GGA-PBE predicts that HAuO₂ [Pnma] (at 10 GPa) has an enthalpy relative to the Pmn21 phase of -95.57 meV atom⁻¹.
GGA-PBEsol gives cadmium metasilicate [R3̄] (at 2 GPa) (remark: doubtful: it includes the strain energy of another functional's geometry) an enthalpy relative to the Pmn21 phase of -178.3 meV atom⁻¹.